[PBE] barium hexafluoroiridate(IV) (BaIrF₆) [R-3m]: density = 5.95 g/cm³, energy above competing phases = -116 meV/atom, cohesive energy = 4.47 eV/atom, states at Fermi level = 0.86 per eV per atom